compound, case, functional, remark, result
gaseous Ni(CO)3(NCMe), name: (acetonitrile)tricarbonylnickel, ωB97M-V//ωB97X-D3(BJ), not checked against measurements; the double hybrid and the other functionals disagree, vertical ionization energy 7.09 eV; adiabatic electron affinity (the anion is in loosely held pieces) 0.80 eV
gaseous MeNH2, name: methylamine, PBE0-D3(BJ)//ωB97X-D3(BJ), -, vertical ionization energy 9.53 eV; adiabatic ionization energy 8.78 eV
gaseous Mo(NtBu)2(NMe2)2, name: bis(tert-butylimido)bis(dimethylamido)molybdenum, ωB97M-V//ωB97X-D3(BJ), not checked against measurements, vertical ionization energy 7.07 eV; adiabatic ionization energy 6.91 eV; adiabatic electron affinity 0.53 eV; anion vertical detachment energy 1.51 eV
gaseous TiCp, name: (cyclopentadienyl)titanium, CCSD(T)//ωB97X-D3(BJ), not checked against measurements; a ground state's spin is unsure, vertical ionization energy 5.68 eV; adiabatic ionization energy 5.58 eV; vertical electron affinity 0.54 eV; adiabatic electron affinity 0.59 eV; anion vertical detachment energy 0.64 eV
gaseous SnMe(OMe)2, name: dimethoxo(methyl)tin, B2GP-PLYP-D3(BJ)//ωB97X-D3(BJ), not checked against measurements, vertical ionization energy 7.81 eV; adiabatic ionization energy 6.93 eV; vertical electron affinity 1.74 eV; adiabatic electron affinity 2.42 eV; anion vertical detachment energy 2.89 eV
gaseous SiH2(OMe)2, name: dimethoxysilane, PBE0-D3(BJ)//ωB97X-D3(BJ), not checked against measurements, vertical ionization energy 10.25 eV; adiabatic ionization energy 9.72 eV
gaseous GeMe3(NHtBu), name: (tert-butylamino)trimethylgermane, r2SCAN-D4//ωB97X-D3(BJ), not checked against measurements, vertical ionization energy 7.72 eV; adiabatic ionization energy 7.26 eV
gaseous GeEtCl2, name: dichloro(ethyl)germanium, PBE0-D3(BJ)//ωB97X-D3(BJ), not checked against measurements, vertical ionization energy 8.54 eV; adiabatic ionization energy 7.54 eV; vertical electron affinity 1.89 eV; adiabatic electron affinity 2.72 eV; anion vertical detachment energy 3.26 eV
gaseous Ru(allyl)2(cod), "name: bis(allyl)(1,5-cyclooctadiene)ruthenium", ωB97M-V//ωB97X-D3(BJ), not checked against measurements, vertical ionization energy 7.49 eV; adiabatic ionization energy 6.80 eV
gaseous AlH2(OMe), name: dihydrido(methoxo)aluminium, r2SCAN-D4//ωB97X-D3(BJ), not checked against measurements, vertical ionization energy 10.06 eV; adiabatic ionization energy 9.49 eV; adiabatic electron affinity 0.30 eV; anion vertical detachment energy 1.02 eV
gaseous ICN, name: cyanogen iodide, ωB97M-V//ωB97X-D3(BJ), -, vertical ionization energy 10.77 eV; adiabatic ionization energy 10.74 eV
gaseous IrBr, name: iridium monobromide, B2GP-PLYP-D3(BJ)//ωB97X-D3(BJ), not checked against measurements, vertical ionization energy 8.88 eV; adiabatic ionization energy 8.84 eV
gaseous Si(OMe)3(OAc), name: (acetato)trimethoxysilane, r2SCAN-D4//ωB97X-D3(BJ), not checked against measurements, vertical ionization energy 9.29 eV; adiabatic ionization energy 8.88 eV
gaseous Ir(OMe), name: methoxoiridium, ωB97M-V//ωB97X-D3(BJ), "not checked against measurements; not a one-electron transition, so may not be a spectrum's first strong band", vertical ionization energy 8.33 eV
gaseous Zn(OH), name: hydroxozinc, CCSD(T)//ωB97X-D3(BJ), not checked against measurements, vertical ionization energy 8.67 eV; adiabatic ionization energy 8.60 eV; vertical electron affinity 1.49 eV; adiabatic electron affinity 1.57 eV; anion vertical detachment energy 1.73 eV
gaseous GeH2F2, name: difluorogermane, B2GP-PLYP-D3(BJ)//ωB97X-D3(BJ), -, vertical ionization energy 12.90 eV